1. bare (0001)-oriented cobalt surface, surface Co atom (bonded to 9 Co, and to Al of the adsorbate; 0.2 Å below the adsorbate-free surface's top heavy atom) beside intact adsorbed AlCl3, coverage 1.19 per nm²: RPBE ΔSCF on r2SCAN+rVV10 geometries (remark: its lab check passed, but had no case like this; its calibration, in a metal, may not carry over; at best metastable, as a reacted form is lower; about the mean of a spin-split line) Co 2p3/2 BE (vs. EF, one-point calibration to experiment) 778.20 eV